{"formula": "ordered Ga2.5Al1.5N3As", "sg": "P3m1", "case": "neutral vacancy on the N sublattice (site 3 of 6), simulation box of 48 atoms", "xc": "r²SCAN+SOC", "density of states within about 0.4 eV of the Fermi level [states/eV per atom]": 0.129}